First-principles data

Crystal  Space group  System  observed  Method  Remark  Result
Co₄InSn₂Sb  I4/mmm, #139  -  -  PBEsol+DMFT  -  highest long-lived on-site d-electron moment in the paramagnetic (PM) phase 0.202 Bohr magnetons; largest instantaneous d-shell magnetic moment 1.344 Bohr magnetons; effective mass enhancement 1.419
MgFePd₆  Cmcm, #63  -  -  r²SCAN  -  net spin moment 0.60 μB per atom
Ga₃Al₃P₄N₂  P3m1, #156  (112̄0) in-plane biaxial strain of -3.6%, no out-of-plane cell relaxation  -  PBE0  -  calculated band gap 1.44 eV
RbICl₂  P6₃/mmc, #194  -  -  GGA-PBEsol  -  calculated band gap 2.23 eV
ZnSiP2  Pna21  -  ZnSiP2 (I-42d): smallest direct gap = 2.96 eV (300 K, electroreflectance)  r²SCAN  -  calculated direct band gap 1.760 eV
Ca2IrGaO6  C2/m  -  -  GAM  -  DOS near EF (about ±0.2 eV) 0.407 states/eV per atom; electron spin polarization in an energy window around EF -89.60 %; maximum spin magnetic moment on a single atom 1.045 Bohr magnetons
In₂CoSn  P6₃/mmc, #194  -  -  WC  doubtful: it includes the strain energy of another functional's geometry  ΔEf 0.24 eV per atom
ZnY₂SnN₄  I4̄2m, #121  -  -  HSE  -  CBM effective mass 0.24 m0
Rb₂LiInH₆  Fm3̄m, #225  -  -  MACE-MPA-0 (machine-learned potential)  -  isotropic shear modulus μ (Hill approximation) 14.21 GPa; Hill-averaged Young's modulus 35.79 GPa; Poisson's ratio νH in the Hill approximation 0.259; polycrystalline longitudinal elastic wave velocity vl 3.624 km/s; polycrystalline transverse sound velocity 2.066 km/s; θD from elastic constants 277.8 K
Ca₄Pd₃PtZn₂  C2, #5  -  -  AM05  -  atomic volume 20.6 Å3/atom
Zr₂N₂Te  P3̄m1, #164  under uniaxial strain of +1.5% in the [112̄0] direction  -  r2SCAN-L  -  calculated band gap 0.00 eV
La₂Rh₄CoBi₃  P4̄m2, #115  -  -  r²SCAN  -  crystal density 10.37 g/cm³; mean nearest-neighbour distance 2.794 Å; unit cell dimension a 4.473 Å; c-axis length 11.01 Å; average Co-site bond length (4 nearest neighbors) 2.617 Å
Ta₅Nb₂  I4/mmm, #139  -  -  GGA-PBEsol  -  atomic volume 17.6 Å3/atom
In₃Ga₄AlAs₈  Pm, #6  (010) in-plane biaxial strain of +2%, no out-of-plane cell relaxation  -  DFT-LDA  -  total energy per atom referenced to zero strain 9.406 meV atom⁻¹; average in-plane stress (tensile positive) 2.976 GPa
NbV₂Si  Ama2, #40  -  -  PBEsol+DMFT  -  highest long-lived on-site d-electron moment in the paramagnetic (PM) phase 0.362 Bohr magnetons; largest instantaneous d-shell magnetic moment 1.903 Bohr magnetons; effective mass enhancement 1.288
In₂ZnN  Cmcm, #63  -  -  MACE-MPA-0 (machine-learned potential)  -  atomic volume 17.6 Å3/atom
NbPd  P4/nmm, #129  -  -  HSE  -  ΔEf -0.40 eV per atom
Ge₂Si₅C  P3m1, #156  3 GPa  -  GGA-PBEsol  -  DOS near EF (about ±0.2 eV) 0.133 states/eV per atom
Sc₆RuSe₂  P6̄2m, #189  3 GPa  -  r²SCAN  -  DOS near EF (about ±0.2 eV) 0.889 states/eV per atom
C₅H₆N₂O₅  P1̄, #2  4 GPa  -  G0W0+BSE  -  binding energy of the first direct exciton 1.501 eV; energy of the lowest optically active exciton 4.032 eV; refractive index at 589 nm including excitonic effects 1.825
Ta₂TiSi₂C₅  P3m1, #156  P3m1 ordered phase, 20% dissimilar pairs  -  GGA-PBEsol  -  DOS near EF (about ±0.4 eV) 0.347 states/eV per atom
Mo₅Fe₃  Cmmm, #65  -  -  TASK  -  calculated band gap 0.00 eV
Pb₇Se₃Te₄  R3̄m, #166  under uniaxial strain of -1.6% in the [0001] direction  -  r²SCAN  -  unit cell dimension a 4.538 Å; c-axis length 76.06 Å; crystal density 8.071 g/cm³; mean nearest-neighbour distance 3.157 Å; shortest Se–X distance (X in the first shell) 3.108 Å; longest Se–neighbour distance in the first coordination sphere 3.111 Å
CuGa2PS2  I-4m2  +3% uniaxial strain along [001]  -  DFT-LDA  -  atomic volume 18.7 Å3/atom
Ba₆ZnAu  I4/mmm, #139  -  -  GGA-PBEsol  -  ΔEf -0.20 eV per atom
Hf₂Ta₂SSe₇  P3m1, #156  -  -  optB88-vdW  -  DOS near EF (about ±0.4 eV) 0.368 states/eV per atom
YRu  Pm3̄m, #221  under uniaxial strain of -1.5% in the [111] direction  -  SevenNet-l3i5 (machine-learned potential)  -  total energy per atom referenced to zero strain 0.639 meV atom⁻¹; uniaxial tensile stress (negative in compression) -0.681 GPa
HgF  I4/mmm, #139  1 GPa  HgF (I4/mmm) at ambient pressure: a = 3.673, c = 10.884 Å  HSE06+D3  doubtful: two programs disagree under rev-vdW-DF2  c-axis length 10.98 Å; mean nearest-neighbour distance 2.153 Å; shortest F–X distance (X in the first shell) 2.153 Å; longest F–neighbour distance in the first coordination sphere 2.153 Å
Mn₂Ga₂S₅  P3̄m1, #164  collinear AFM, moments changing sign from one (112̄0) plane to the next  -  r2SCAN+rVV10  -  maximum spin magnetic moment on a single atom 4.398 Bohr magnetons; total energy relative to the ferromagnetically initialized calculation -21.31 meV per Mn atom
IrCo₅Ni  Cmmm, #65  (100) biaxial strain, ε = +2%  -  r²SCAN  doubtful  atomic volume 11.5 Å3/atom
SiSn  I-4  -1.6% biaxial strain in the (001) plane  -  evGW@r2SCAN  -  calculated band gap 0.77 eV
FeAlPb  I4mm, #107  -  -  r²SCAN  doubtful: two programs disagree under PBEsol  bulk modulus B 57 GPa